DFT results

At the r2SCAN level, Cu2CdGeSSe3 (010) (#8) (8.0 Å thick film) shows an electron affinity of 4.24 eV.
At the BLYP level, Te incorporated on the I sublattice (Te_I) (site 2 of 2) in a sheet of Bi2SSeI2 (1 out of 12) (remark: doubtful) shows an electron affinity of 5.61 eV.